Calculated properties

RuCo3(10-10) surface (P-3m1), 6.7-Å-thick slab by DFT (PBEsol) → electron work function 4.88 eV
CaMg2S3 (P-3m1), neutral interstitial magnesium (Mg_i), supercell of 24 atoms by TASK (remark: doubtful: the moment doesn't fit the electron count, so bands are partly filled on this k-mesh) → total spin magnetic moment of the cell 1.889 Bohr magnetons, largest local magnetic moment (spin contribution) 0.151 Bohr magnetons
BaSn2O3 (Pnna), neutral interstitial tin (Sn_i), supercell of 24 atoms by HSE06 hybrid DFT → computed maximum gap around the Fermi energy 1.111 eV, computed ε(lowest unoccupied) − ε(highest occupied) 1.111 eV
Sc2SeS (R3m) by DFT (PBEsol) → bulk modulus K 101 GPa
MgCu2In (P6_3/mmc) by r2SCAN+D3(BJ)-ATM → mean atomic volume 16.2 Å³/atom
Ag2MnSnS4 (I-4), Bi substituting for Sn, 1 in 4 by HSE12s → computed maximum gap around the Fermi energy 0.879 eV, computed ε(lowest unoccupied) − ε(highest occupied) 0.486 eV, total spin magnetic moment of the cell 1 Bohr magnetons, largest local magnetic moment (spin contribution) 4.499 Bohr magnetons; vs experiment: undoped Ag2MnSnS4 (monoclinic): band gap 2.0 eV
K3Ta2BiO9 (P-3m1), Zr substituting for Ta, 1 in 4 by optB88-vdW → computed maximum gap around the Fermi energy 1.581 eV, computed ε(lowest unoccupied) − ε(highest occupied) 0.000 eV
Y2Sc2CSb2 (I4/mmm) by DFT (PBEsol) → density of states within about 0.2 eV of the Fermi energy 0.907 states/eV per atom, isotropic shear modulus μ (Hill approximation) 48.31 GPa, E_VRH 122.2 GPa, C11 175.6 GPa, C12 43.00 GPa, C13 41.57 GPa
Ba4GeBr4(010) surface (C2/m), 9.5-Å-thick slab by r2SCAN meta-GGA → E_vac − E_VBM 2.41 eV
BeZn2Se3 (P3m1) by DFT (PBEsol) → mean atomic volume 20.5 Å³/atom
TlCuMnSe2 (I-4m2), neutral selenium monovacancy (VSe), supercell size: 25 atoms, reference: pure elements by HSE06 hybrid DFT (remark: not the ground state; doubtful: it includes the strain energy of another functional's geometry) → defect formation enthalpy ΔH_f 3.09 eV
HT-TiPtGe(001) surface (Pnma), 15.0-Å-thick slab by HSE06 hybrid DFT → electron work function 4.53 eV